Calculated properties

HISS gives an O vacancy with 2 added F near the a-SiO₂/a-InGaZnO₄ interface (model 2) (distance from interface 2 into the amorphous InGaZnO₄: 1.3 Å) (remark: one site in one model; a lower structure may be missing; not checked against measurements) a DFT reaction energy of passivation against F₂ molecules, EF at mid-gap in amorphous InGaZnO₄ (negative values exothermic) of -5.54 eV and a reaction energy of defect + 2 HF → passivated defect + H₂ (negative if exothermic), Fermi level at mid-gap of amorphous InGaZnO₄ of 0.54 eV.